compound & symmetry & system & method & remark & result \\
\hline
initially bare monoclinic ZrO2(-111), after adsorbing 3.0 HF per nm² & - & 1.33 nm² cell & r²SCAN+rVV10 & a rebuilt layer, which a real surface needn't reach; from a provisional projection & baseline mean ICOHP per surviving Zr–O back bond, prior to modification, surface Zr that goes on to bond 1 added F -4.16 eV; mean ICOHP of the intact Zr–O back bonds after modification, for surface Zr bonded to 1 added F -3.99 eV \\
monoclinic Ga₂O₃ & - & complex of substitutional carbon on the oxygen site and substitutional carbon on the oxygen site, charge -2, at a 3-fold site of O, Ci but nearly C2h symmetry, local vibrational mode: the 3rd highest of 3, shared by the defect's C and C & r²SCAN & may lie within the host's longitudinal optical band & mode kinetic energy fraction on one of the two defect C atoms 0.44; mode kinetic energy fraction on the second of the defect's two C atoms 0.44 \\
gas-phase reaction NiCp2 → NiCp + Cp & - & - & CCSD(T)//PBE0-D3(BJ) & not checked against measurements & bond-breaking enthalpy at 298 K 372.3 kJ/mol \\
amorphous silicon oxycarbide with 9% C and no H (modelled as Si42C10O64) & - & reaction Si-C + H2O → Si-OH + H-C of one molecule with one Si-C bond, mean over 3 typical bonds & rev-vdW-DF2 on r²SCAN+rVV10 geometries & barely checked against measurements; the glass is a bond-switching model; probably about 0.2 eV too low, to judge by coupled cluster on molecules & transition-state energy relative to the gas-phase molecule and pristine glass 2.42 eV; barrier to reaction from the molecule's energetically most favourable state beside the bond 2.31 eV \\
the reaction CH3OH* → CH2OH* + H* on Rh(111) precovered with 6.0 CO per nm² & - & 1.01 nm² cell & r²SCAN+rVV10//rev-vdW-DF2 & the same calculation in rev-vdW-DF2 missed its lab check on clean surfaces' barriers; the slab's lower magnetic state isn't used & activation barrier relative to the adsorbed reactant 0.72 eV; reverse activation barrier from the separately adsorbed products 0.74 eV; ETS(covered) − ETS(clean), both relative to the gas phase -0.41 eV \\
the gas-phase dissociation SiHF2Br⁻ → SiHFBr⁻ + F & - & - & ωB97M-V//ωB97X-D3(BJ) & not checked against measurements & dissociation energy D_0 4.57 eV \\
scission of chemisorbed RuO₃ into adsorbed RuO₂ and adsorbed O on CsCl-type RuSi(110) with Ru/Si termination & - & - & harmonic transition-state theory on rev-vdW-DF2 & this method missed its lab check on barriers; the surface itself rearranges; only an estimate, as no saddle converged; a reactant or product has no intact minimum & log10 of the reverse rate constant in s⁻¹ at 300 °C, per site at unit coverages 3.6 \\
AlNi & Pm3̄m, cubic & tensile axis ∥ [100], all other σij = 0 & RPBE & past the first instability in r2SCAN & σ_true at 55% tensile strain 35.7 GPa; σ_true at 57.5% tensile strain 36.0 GPa; σ_true at 60% tensile strain 35.9 GPa; σ_true at 62.5% tensile strain 35.6 GPa; σ_true at 65% tensile strain 35.1 GPa \\
gas-phase dissociative ionization e⁻ + SMe → H2CS⁺ + H + 2 e⁻ & - & parent molecule: methanethiyl radical & B2GP-PLYP-D3(BJ)//ωB97X-D3(BJ) & not checked against measurements & thermodynamic energy threshold E_thr at 0 K 11.45 eV \\
Ti at the Σ5 (310)[001] symmetric tilt grain boundary in fcc Ir & - & substituting for Ir 2.9 Å from the boundary plane, one solute atom per 0.94 nm² & r²SCAN & this method missed its lab check & solute binding energy relative to a substitutional site in bulk Ir, negative if bound 0.12 eV \\
clean p(2×2)-reconstructed Si(100) surface with buckled dimers & - & etch step SF6(g) → 3 F (each on 1 Si) + SF3 (on 1 Si) (SF6 breaking its S-F bond), 1.18 nm^2 surface supercell & r²SCAN+rVV10 & not checked against measurements & intrinsic barrier from the adsorbed state 0.42 eV; saddle-point energy relative to the separated reactants 0.16 eV; reverse activation energy 8.53 eV; effective activation energy Ea,eff (largest uphill climb from any state to a later one) 0.42 eV \\
InGaZnO4 & P2/m & Zn on Ga's site next to interstitial H, with its cations ordered, net spin 1 μB at charge +1 and 0 μB at charge 0 & HSE06 & from an extrapolated curve; such barriers missed their lab check, and real ones can be far lower & Marcus barrier for conduction-band electron capture by the +1 charge state 1.16 eV; classical barrier for hole capture at charge state 0 (configuration-coordinate diagram) 0.12 eV; non-radiative hole-capture barrier by Marcus theory, starting from charge state 0 0.15 eV \\
β-Si₃N₄ & P6₃/m, hexagonal & complex of substitutional titanium on the silicon site and a nitrogen vacancy, charge -3, spin 1, on the N site with 3 Si at a mean 1.74 Å, about Cs symmetry, nucleus: N with 3 Si at 1.71 to 1.83 Å, 3.76 Å from the atom with the most spin, mean of 2 alike & r²SCAN on HSE06 geometries & the ground state is unsure; in a test radical the isotropic part was over 25% off the all-electron value & ¹⁴N isotropic hyperfine coupling constant 6.25 MHz; dipolar hyperfine coupling T of ¹⁴N (A∥ = A_iso + 2T) 0.37 MHz \\
gas-phase EI fragmentation pathway Si(O)H₂ + e⁻ → SiH₂ + O⁺ + 2e⁻ & - & - & CCSD(T)//ωB97X-D3(BJ) & not checked against measurements & thermodynamic energy threshold E_thr at 0 K 19.74 eV \\
hafnium–oxygen bond rupture by the combined action of HF and H₃O⁺ in water for the Hf(OH)₃–OSi(OH)₃ cluster representing hafnium silicate & - & 1 M pre-complexed etchant, +3 explicit H2O, new metal-ligand bond forms first & ωB97M-V/SMD//B3LYP-D4 & this method missed its lab check; includes the metal's uptake of water; the metal may hold too few waters; forms with a further bridge, which can be much lower, were left out & electronic energy of the pre-reaction complex with respect to the separated reactants -181.1 kJ/mol; electronic energy of the first transition state (Hf-F bond formation) relative to the separated reactants -166.4 kJ/mol; electronic energy of the first intermediate (bond intact, new non-water ligand on the metal) relative to the separated reactants -225.3 kJ/mol; electronic energy of the second transition state (hydrogen transfer) with respect to the isolated reactants -178.9 kJ/mol; electronic energy ΔE of intermediate 2 measured from the isolated reactants, with the bond retained and a new non-aqua ligand on the metal -186.8 kJ/mol; relative electronic energy of TS3 (Hf-O scission, separated reactants set to zero) -177.2 kJ/mol \\
α-Al₂O₃ & - & native oxygen interstitial, net spin moment: 0 μB for charge 0, 1 μB for charge -1 & r²SCAN & one charge is never the lowest (negative U); such barriers missed their lab check, and real ones can be far lower & classical barrier for hole capture at charge state -1 (configuration-coordinate diagram) 0.24 eV \\